rhombohedral ordered Sn<sub>0.5</sub>Ge<sub>0.5</sub> (R-3m), (0001)-plane biaxial strain: +3%, cell clamped out of plane by DFT (r2SCAN) -> density of states within about 0.2 eV of the Fermi level 0.157 states/eV per atom, mean Fermi velocity 4.724 10⁵ m/s, energy relative to the unstrained cell 17.01 meV/atom, mean in-plane stress, positive in tension 3.081 GPa
B2 CoAl (Pm-3m) by DFT (LDA) -> density of states within about 0.2 eV of the Fermi level 0.389 states/eV per atom, mean Fermi velocity 3.068 10⁵ m/s